First-principles data

rev-vdW-DF2 predicts that CH3CHOH adsorbed on Ir(111) has a closest C(ads)–Ir(surf) contact of 2.10 Å, a closest O(ads)–Ir(surf) contact of 2.23 Å, an intramolecular C–H bond length of the adsorbed species of 1.10 Å, a C–C bond length in the adsorbate of 1.51 Å, an intramolecular C–O bond length of the adsorbed species of 1.49 Å and an intramolecular O–H bond length of the adsorbed species of 0.98 Å.